Crystal  Space group  Method  Formation energy [eV per atom]
NaSrHf7O16  P1  PBE0  -3.37